Computed values

At the PET-OMAD-S+D3(BJ) (machine-learned potential) level, GaAl₄InSe₅S (Cm, no. 8) shows an incompressibility of 37 GPa.
According to GGA-PBEsol, SrSbO₃ (R3, no. 146) (remark: doubtful: the cell is unstable against strain in DFT) has a c11 of 124.8 GPa, a c12 of 168.6 GPa, a c13 of 60.84 GPa, a c33 of 125.3 GPa and a c44 of 40.38 GPa.
At the r2SCAN+D3(BJ) level, HfTi4S4Se6 (P3m1) shows a density of states N(E) averaged over approximately E_F ± 0.4 eV of 0.288 states/eV per atom.
At the HSE03 level, Sn₂PbCs₂Te₄ (010) (C2/m, no. 12) (film thickness 6.6 Å) shows a theoretical electronic band gap of 1.38 eV.
According to r²SCAN, Sn₄Ni₂Pd (001) (C2/m, no. 12) (film thickness 10.1 Å) has a density of states N(E) averaged over approximately E_F ± 0.2 eV of 0.547 states/eV per atom.
According to MACE-MPA-0 (machine-learned potential), copper at the palladium position (Cu_Pd) in Ga₄NiPd₂Ca (R3̄m, no. 166) (1/8 substitution) has a ΔE_sub of 0.98 eV.
At the HSE03 level, NiNbO4 (C2/m) shows a density of states N(E) averaged over approximately E_F ± 0.4 eV of 0.104 states/eV per atom.
According to rVV10, SnGeSb₄Te₈ (Pm, no. 6) (remark: without LO-TO splitting) has an ω_max(Γ) of 161 cm-1.
According to r²SCAN, InPtMg (100) (I4mm, no. 107) (film thickness 8.7 Å) has a density of states N(E) averaged over approximately E_F ± 0.2 eV of 0.324 states/eV per atom.
According to HSE, Ni₂MnW (I4/mmm, no. 139) has a magnetization M of 0.61 Bohr magnetons per atom.
According to B3PW91, HgCdTe₂ (Fdd2, no. 43) has a theoretical electronic band gap of 0.98 eV.
According to GGA-PBEsol, a neutral nitrogen monovacancy (V_N) (site 3 of 5) in Mo₃WTaN₅ (P3m1, no. 156) (40 atoms/cell) has a density of states N(E) averaged over approximately E_F ± 0.4 eV of 0.467 states/eV per atom.
At the GGA-PBEsol level, a neutral zinc monovacancy (V_Zn) (site 3 of 6) in Zn₆S₅Se (P1, no. 1) (36 atoms/cell) (remark: doubtful) shows a theoretical maximum bandgap in the neighbourhood of the Fermi energy of 1.688 eV.
According to HISS, Ga₃Cu₃Rh (0001) (P6₃/m, no. 176) (film thickness 8.2 Å) has a density of states N(E) averaged over approximately E_F ± 0.2 eV of 0.233 states/eV per atom.
According to HSE, Ag₂Ca₃ (100) (P4/mbm, no. 127) (film thickness 4.0 Å) has a theoretical electronic band gap of 0.00 eV.
According to HSE, AlIn₃N₃As (Pm, no. 6) has a density of states N(E) averaged over approximately E_F ± 0.4 eV of 0.063 states/eV per atom.